Calculated properties

compound, functional, remark, result
"isolated W_ad on Al(111) (biaxial tension, ε = 3%)", transition-state theory on r2SCAN+rVV10, "not checked against measurements; functionals disagree on its spin; the prefactor is assumed, and may be tenfold off", hopping rate per path in the easiest direction at 25 °C 1100 s⁻¹; hopping rate per path in the easiest direction at 100 °C 130000 s⁻¹; hopping rate per path in the easiest direction at 250 °C 3.1e+07 s⁻¹; hopping rate per path in the easiest direction at 400 °C 6.8e+08 s⁻¹
"H-transfer step from adsorbed CH₂CHCH₂ to the Pt(111) surface, CH₂CHCH₂* → CH₂CHCH* + H*", harmonic transition-state theory on RPBE//rev-vdW-DF2, -, "decadic logarithm of the forward rate coefficient in s⁻¹ at 200 °C 3.8; decadic logarithm of the forward rate coefficient in s⁻¹ at 300 °C 5.4; decadic logarithm of the forward rate coefficient in s⁻¹ at 400 °C 6.6; common logarithm of the rate constant of the back reaction in s⁻¹ per site, at 300 °C and unit coverages 6.4"